Computed values

compound & case & method & remark & result \\
\hline
rock-salt AlN co-doped with 4.17 at.% Sr and 4.17 at.% Ti (cation basis) & stress-free, one quasi-random Al44Sr2Ti2N48 cell & r2SCAN+rVV10 & - & effective coordination number of Al 5.8; mean bond length at Al sites 2.033 Å; effective coordination number of Ti 6.0; mean bond length at Ti sites 2.066 Å; effective coordination number of Sr 6.0; mean bond length at Sr sites 2.297 Å \\
a shorted capacitor of tetragonal (P4mm) KNbO3 (001) between SrO-ended SrNbO3(001) electrodes & 17 cation planes thick, ending in NbO2, cubic perovskite SrNbO3 strained to fit the film, started as one domain, polarity named as it started, at the interface that the polarization points toward & r2SCAN+rVV10 & not checked against measurements; the film split into two opposed domains, so its polarization and field are only means & d_int (last cation plane of the film to first plane of the electrode) 2.08 Å; buckling Δz of the first electrode plane 0.16 Å; areal Bader charge density of the nearer half of the electrode 1.96 e/nm²; average net charge on the film's outermost oxygen atoms from Bader analysis -1.31 e; largest outward offset of the film's O from its terminal cation layer 0.25 Å \\
a-Si3N4 whose surface holds 4.3 F and 4.3 NH per nm² & C atom (bonded to 2 C and N) of intact adsorbed aniline, coverage 0.86 per nm² & r2SCAN ΔSCF on r2SCAN+rVV10 geometries & its lab check passed, but had no case like this; one small patch, and a learned potential made the glass; the surface is metastable, as it has a lower form & EB(C 1s) (adsorbate-free surface E_vac = 0, calibrated to one experimental line) 291.25 eV \\
Pca2₁ Hf0.5Zr0.5O2 with 3.12% Zn on cation sites, compensated by vacancies on 1.56% of O sites & (001) film at +2% biaxial strain, one quasi-random Zr16Hf15ZnO63 cell, lowest unconstrained path found for polarization reversal in 32 formula units & r2SCAN+rVV10 & - & VTS per cation 34.61 Å³; calculated E_gap (at the transition state) 3.98 eV \\